Simulation summary

formula	symmetry	system	theory	remark	result
rhombohedral ordered CaMg₁.₅Zn₀.₅	R3̄m	-	BEEF-vdW	-	electronic DOS in a window of about ±0.4 eV centered on the Fermi energy 0.660 states/eV per atom
monoclinic Hf₆Ta₄Ga₅Ge	C2/m	closely spaced dopants	r2SCAN+D3(BJ)-ATM+SOC	-	electronic DOS in a window of about ±0.4 eV centered on the Fermi energy 0.422 states/eV per atom
rhombohedral BaMgCu₂	R3̄m	gallium substituting for magnesium (Ga_{Mg}), 1 in every 8 substituted	PBEsol	-	electronic DOS in a window of about ±0.4 eV centered on the Fermi energy 0.535 states/eV per atom
Rh3Cu	I4/mmm	Li substituting for Cu, 1 in 8	r²SCAN	-	electronic DOS in a window of about ±0.4 eV centered on the Fermi energy 1.102 states/eV per atom
monoclinic Au₄Ag₇Sb	C2/m	neutral silver vacancy (V_{Ag}) (site 3 of 4), 36-atom supercell	PBEsol	-	electronic DOS in a window of about ±0.4 eV centered on the Fermi energy 0.270 states/eV per atom
tetragonal RhCo₈S₈	I4/mmm	phosphorus substituting for sulfur (P_{S}) (5-fold site), 1 in every 16 substituted	r²SCAN	-	electronic DOS in a window of about ±0.4 eV centered on the Fermi energy 0.473 states/eV per atom
trigonal LaPdCd	P31m	-	MS-PBEl	-	electronic DOS in a window of about ±0.4 eV centered on the Fermi energy 0.689 states/eV per atom
Sc3RuGa2Al3	P-62m	-	r²SCAN	-	electronic DOS in a window of about ±0.4 eV centered on the Fermi energy 0.517 states/eV per atom; shear modulus (VRH average) 71.31 GPa; E_VRH 174.8 GPa; elastic stiffness c11 185.5 GPa; elastic stiffness c12 56.60 GPa; elastic stiffness c13 70.44 GPa
rhombohedral Fe₄Co₃Ni	R3̄m	neutral cobalt vacancy (V_{Co}) (site 2 of 2), 32-atom supercell	r²SCAN	-	electronic DOS in a window of about ±0.4 eV centered on the Fermi energy 0.712 states/eV per atom; spin polarisation in the vicinity of the Fermi level -62.79 %; total magnetization of the cell 72.27 μ_B; maximum spin magnetic moment on a single atom 3.175 μ_B
LaIr3Pt2	P6/mmm	neutral Ir-on-Pt antisite, 36-atom cell	TM	-	electronic DOS in a window of about ±0.4 eV centered on the Fermi energy 0.855 states/eV per atom
cubic Ba₄PbSn₃O₁₂	Im3̄m	aluminum substituting for tin (Al_{Sn}), 1 in every 6 substituted	PBEsol	-	electronic DOS in a window of about ±0.4 eV centered on the Fermi energy 0.464 states/eV per atom
hexagonal Ni₃AuIn₂	P6̄m2	neutral gold on the indium site (Au_{In}) (9-fold site), 36-atom supercell	HSE06	-	electronic DOS in a window of about ±0.4 eV centered on the Fermi energy 0.460 states/eV per atom
monoclinic Ta₆Nb₂CN₃	P2/m	-	r²SCAN	-	electronic DOS in a window of about ±0.4 eV centered on the Fermi energy 0.399 states/eV per atom
monoclinic TaMo₂S₃Se₃	Cm	-	vdW-DF3-opt2	-	electronic DOS in a window of about ±0.4 eV centered on the Fermi energy 0.375 states/eV per atom
SrRuIrO6	P312	neutral Sr interstitial, 27-atom cell	PBEsol	doubtful: the moment doesn't fit the electron count, so bands are partly filled on this k-mesh	electronic DOS in a window of about ±0.4 eV centered on the Fermi energy 0.579 states/eV per atom; spin polarisation in the vicinity of the Fermi level 5.78 %; total magnetization of the cell 4.72 μ_B; maximum spin magnetic moment on a single atom 0.875 μ_B
rhombohedral PdNi₃Se₆	R3	neutral nickel vacancy (V_{Ni}) (site 3 of 3), 30-atom supercell	BEEF-vdW	-	electronic DOS in a window of about ±0.4 eV centered on the Fermi energy 0.597 states/eV per atom